DFT results

We ran PBEsol on AcLi₃As₂ in P-3m1, trigonal and found that its stiffness matrix element C13 is 22.93 GPa, its stiffness matrix element C33 is 116.1 GPa, its stiffness matrix element C44 is 40.09 GPa, its ν_VRH is 0.199, its longitudinal acoustic velocity (polycrystalline average) is 4.309 km/s and its transverse acoustic velocity vT in polycrystalline form is 2.643 km/s.